Simulation summary

Si0.5Ge0.5(100)-(2×1), with one H on each dimer atom, etch step (*Ge)2(*SiH)Ge• + COF2(g) → (*Ge)2(*SiH)GeF + COF(g) (the dangling bond taking F from COF2), 1.22 nm² cell | RPBE//r²SCAN+rVV10 (remark: r2SCAN+rVV10 missed its lab check on barriers; one random arrangement of the alloy; semilocal DFT tends to lower or remove radicals' barriers) | activation energy E_a with respect to the adsorbed reactant state 1.16 eV | E(TS) − E(separated reactants) 1.34 eV | reverse activation barrier with respect to the adsorbed final state 0.70 eV | maximum energy increase from any state to any later state along the reaction path, counting desorption 1.34 eV
monoclinic zirconia, Sc_Zr-Cl_O complex, charge -1, spin 1/2, on the O site with 3 Zr at a mean 2.09 Å, about C1 symmetry, nucleus: Sc with 6 O at 2.03 to 2.61 Å and 1 Cl at 2.40 Å, part of the defect, 4.63 Å from the atom with the most spin | PBEsol on HSE06 geometries (remark: transition-metal guests' couplings missed their lab check) | isotropic ⁴⁵Sc hyperfine coupling constant A_iso 0.68 MHz | anisotropic hyperfine constant b of ⁴⁵Sc (A∥ = a + 2b) 0.20 MHz
(101) surface of α-cristobalite SiO2 with a single-silanol density of 4.9 nm⁻², Cl atom (in Cl2Zr; bonded to Zr; one of 2 alike) of the adsorbed product of the step O-H* + O-ZrCl3* → (O)2ZrCl2* + HCl (earlier: ZrCl4 binds at O-H and loses Cl as HCl), at a coverage of 0.61/nm² | PBEsol ΔSCF on r²SCAN+rVV10 geometries (remark: its lab check passed, but had no case like this; the product may have lower forms) | binding energy E_b of the chlorine 2p3/2 level with respect to the vacuum level of the surface without adsorbates (calibrated to one measured line) 204.98 eV
hydroxyl-covered monoclinic HfO2(-111) with OH densities of 2.3 nm⁻² (terminal) and 2.3 nm⁻² (bridging), C atom (bonded to 3 H, N and Hf) of intact adsorbed Hf(NEtMe)4, at a coverage of 0.76/nm² | HSE06 ΔSCF on r²SCAN+rVV10 geometries (remark: not checked against measurements) | core-level C 1s binding-energy shift relative to C bonded to 3 H and N in gaseous Hf(NEtMe)4, a mean over 4 such atoms -0.80 eV
β-Ga2O3 (C2/m), Na on Ga's site, charge -2, at a 6-fold site of Ga, Cs symmetry | r²SCAN | shortest Na–O bond length at the defect (80-site supercell, single k-point) 2.106 Å | total spin magnetic moment 0 μ_B
Se diffusion in bulk Rh | GGA-PBEsol (remark: the same calculation in r2SCAN missed its lab check) | diffusion barrier of the Se_RhV_Rh pair 1.56 eV
bare Mo(110), O atom (bonded to C, and to Mo of the surface; one of 2 alike) of intact adsorbed dicobalt hexacarbonyl tert-butylacetylene, coverage 0.65 per nm² | r²SCAN ΔSCF on r²SCAN+rVV10 geometries (remark: not checked against measurements; partly dissociated, with a bond stretched by over 18%) | ΔE_B(O 1s) + Φ(adsorbate-free surface), relative to gaseous Co2(CO)6(HC≡CtBu), O bonded to C -4.18 eV | initial-state part of the O 1s shift (relative to O bonded to C in gaseous CCTBA, after adding the adsorbate-free surface's work function) -1.11 eV | final-state (screening) part of the O 1s shift (relative to O bonded to C in gaseous CCTBA, after adding the adsorbate-free surface's work function) -3.07 eV
amorphous gallium-zinc oxide (2:1 Ga:Zn), Ga atom (bonded to 4 O; 3.98 Å from the defect) at interstitial H (charge -1; as a hydroxyl; nearest metals Ga at 2.4 Å, Ga at 2.4 Å, Ga at 2.6 Å, Ga at 2.9 Å and Ga at 3.0 Å) | r²SCAN (remark: such values missed their lab check; a learned potential made the glass; metals trap two of the electrons; includes a lasting rearrangement of the glass) | C_Q(⁷¹Ga) -15.6 MHz | quadrupole asymmetry parameter η 0.71
zinc-blende GaAs (F-43m), N on As's site next to a vacancy of As, net spin 1 μB at charge 0 and 0 μB at charge -1, in a metastable form at charge 0 | HSE (remark: one charge is never the lowest (negative U)) | ΔQ (0/-1) 10.44 amu^½ Å | largest atomic displacement between the 0 and -1 charge states 0.94 Å
ordered Mg0.125Zn0.875Se (F-43m), Er_Mg, chemically ordered alloy | DD-RSH-CAM | minimum Er–Se interatomic distance in charge state +1 2.66 Å | off-centre displacement of the Er atom at charge +1 0.03 Å
clean Si(111)-2×2 with adatoms, reaction H2S(g) → SH* + H* (dissociative adsorption; SH goes to the Si adatom and H to the Si rest atom) at an adatom and the nearest rest atom (bare Si and bare Si), 1.54 nm² cell | HSE06-D3(BJ)//r²SCAN+rVV10 (remark: not checked against measurements) | adsorption energy of the reactant before it reacts (negative values mean binding) -0.48 eV | reaction energy ΔE, separated reactants → product -2.43 eV
Pca2₁ ZrO2 with 6.25% La on cation sites, compensated by vacancies on 1.56% of O sites, epitaxial constraint: polar phase (001), biaxial strain +1%, orientation of lowest energy for this phase, 1 SQS, Zr30La2O63 | HSE06 on r²SCAN+rVV10 geometries (remark: not checked against measurements) | energy referenced to the polar Pca21 film -5.4 meV per formula unit
bare p(2×2) buckled-dimer (100) surface of germanium modified by adding 0.8 HBr per square nanometer, recoil ejection of Br from the surface, 1.28 nm² slab at 0 K, outermost Br launched along the outward normal, 1 bond to substrate Ge | r²SCAN molecular dynamics (remark: this method missed its lab check on differences between elements' cohesive energies) | E_th for recoil ejection 3.76 eV | recoil threshold in units of the frozen-atom removal energy 1.13
amorphous In-Ga-Zn-O (In:Ga:Zn = 5:1:3), O atom (bonded to 2 In and 2 Zn; 3.21 Å from the defect) at interstitial H (charge -1; as a hydroxyl; nearest metals Zn at 2.3 Å, Zn at 2.4 Å, In at 2.5 Å, Zn at 2.7 Å and Ga at 2.8 Å) | r²SCAN (remark: not checked against measurements; a learned potential made the glass; the structure isn't a minimum in HSE06; it may ionize in a larger cell; metals trap two of the electrons, and in HSE06 such forms are almost never as stable as charge +1; includes a lasting rearrangement of the glass; without the cell's charged background, about 0.2 eV higher per unit of positive charge; with the core hole its sign may differ) | initial-state ΔBE(O 1s) vs. the O mean in the defect-free film 0.15 eV | O 1s binding energy shift without final-state effects, relative to the same atom in the absence of the defect -0.27 eV
P on Si's site near the interface of SiO2 on the polar faces of 4H-SiC, 3.2 Å into the 4H-SiC from interface 1, the Si face, (0001), of 4H-SiC against SiO2 | HISS (remark: one site in one model; one charge is only metastable; the same calculation in HSE06 missed its lab check) | +1/0 trap level above the valence band edge of 4H-SiC 3.90 eV | 0/-1 trap level above the valence band edge of 4H-SiC 3.81 eV
theta-alumina (C2/m), V_Al, 4-fold O-coordinated Al site, mean distance 1.77 Å, total magnetic moment 2 μB for q = +1 and 3 μB for q = 0 | HISS (remark: the spin is unsure; from an extrapolated curve; such values missed their lab check) | reorganisation energy λ for q = 0, starting at the q = +1 equilibrium geometry 7.13 eV
NH3* → NH2* + H* on Ru(10-15) with 2.2 trimethylenemethane units per nm² preadsorbed, 1.35 nm² cell, tmm: trimethylenemethane | harmonic transition-state theory on r²SCAN+rVV10//rev-vdW-DF2 (remark: the same calculation in rev-vdW-DF2 missed its lab check on clean surfaces' barriers; the layer rearranges into a lower form than its reference; the layer has a lower arrangement that the search missed; counts from the reactant's rearranged layer; the top may be too high, as its layer is in a higher form than the reactant's; the search may have missed a lower arrangement of the layer) | log10 of the rate constant of the forward reaction in s⁻¹ at 200 °C 4.2 | log10 of the rate constant of the forward reaction in s⁻¹ at 300 °C 5.7 | log10 of the rate constant of the forward reaction in s⁻¹ at 400 °C 6.8
ordered AlSb0.75As0.25 (P-43m), P_As, chemically ordered alloy | r²SCAN+rVV10 | net atomic charge of P from Bader analysis, defect charge state 0 -2.16 e
dissociation of adsorbed (CH3)2NNH2 to adsorbed CH3N(CH2)NH2 and H on Ir(111) with 3.1 preadsorbed acetylacetonate ligands per nm², 1.61 nm² cell, acac: acetylacetonate | r²SCAN+rVV10//rev-vdW-DF2 (remark: the same calculation in rev-vdW-DF2 missed its lab check on clean surfaces' barriers; the layer has a lower arrangement that the search missed; the layer rearranges into a higher form than its reference, and a lower one may exist; the search may have missed a lower arrangement of the layer; it binds differently on the clean surface; the clean surface's cell may differ in width) | ΔE_a,app (covered − clean), with gas-phase reference states 1.66 eV